Si(111):H with one H bonded to each outermost Si, reaction Si-H* + MoO2Cl2 → Si-MoO2Cl* + HCl (ligand exchange on a hydrogen-ended surface), 1.15 nm² supercell | transition-state theory on RPBE//r2SCAN+rVV10 (remark: not checked against measurements) | log10 of the rate of crossing the barrier in s⁻¹ (from the gas at 1 Torr, per free site, 100 °C) -26.7 | log10 of the rate of crossing the barrier in s⁻¹ (from the gas at 1 Torr, per free site, 200 °C) -20.8 | log10 of the rate of crossing the barrier in s⁻¹ (from the gas at 1 Torr, per free site, 300 °C) -17.0 | log10 of the rate of crossing the barrier in s⁻¹ (from the gas at 1 Torr, per free site, 400 °C) -14.2
Si0.5Ge0.5(100)-(2×1), with one F on each dimer atom, etch step (*Ge)2(*GeF)SiF + HF(g) → (*Ge)2SiF2 + *GeHF (HF breaking the Si-Ge dimer bond), at a site where one Si atom starts bonded to F at 1.59, Ge at 2.38, Ge at 2.39, Ge at 2.46 Å, 1.22 nm² cell | transition-state theory on rev-vdW-DF2//r2SCAN+rVV10 (remark: r2SCAN+rVV10 missed its lab check on barriers; one random arrangement of the alloy) | log10 of the rate of crossing the barrier in s⁻¹ (from the gas at 1 Torr, per free site, 25 °C) -11.2 | log10 of the rate of crossing the barrier in s⁻¹ (from the gas at 1 Torr, per free site, 250 °C) -5.1 | log10 of the rate of crossing the barrier in s⁻¹ (from the gas at 1 Torr, per free site, 600 °C) -1.7 | log10 of the rate constant of crossing the barrier in s⁻¹ (from the adsorbed state, 25 °C) -6.3 | log10 of the rate constant of crossing the barrier in s⁻¹ (from the adsorbed state, 250 °C) 2.0 | log10 of the rate constant of crossing the barrier in s⁻¹ (from the adsorbed state, 600 °C) 6.4
non-crystalline SiO₂ with 4.1 surface OH per nm², reaction O-SiH2(NHtBu)* + H2O → O-SiH2(OH)* + tBuNH2 (co-reactant's ligand exchange; following O-H* + SiH2(NHtBu)2 → O-SiH2(NHtBu)* + tBuNH2; the grafted Si is bonded to one O of the surface), 1.45 nm² supercell | transition-state theory on rev-vdW-DF2//r2SCAN+rVV10 (remark: r2SCAN+rVV10 missed its lab check on barriers; a higher saddle may lie on the way; one patch of a glass that a learned potential made) | log10 of the rate of crossing the barrier in s⁻¹ (from the gas at 1 Torr, per free site, 200 °C) 4.8 | log10 of the rate of crossing the barrier in s⁻¹ (from the gas at 1 Torr, per free site, 300 °C) 4.5 | log10 of the rate of crossing the barrier in s⁻¹ (from the gas at 1 Torr, per free site, 400 °C) 4.3 | log10 of the rate constant of crossing the barrier in s⁻¹ (from the adsorbed state, 100 °C) 10.7 | log10 of the rate constant of crossing the barrier in s⁻¹ (from the adsorbed state, 200 °C) 11.2 | log10 of the rate constant of crossing the barrier in s⁻¹ (from the adsorbed state, 300 °C) 11.5